[r2SCAN+rVV10] interface between Ce(111) and Ti2N(101) (anti-rutile type): W_sep = 3.03 J/m², min(W_sep, 2γ_metal) = 2.87 J/m², wetting angle = 0 deg, interfacial separation = 1.99 Å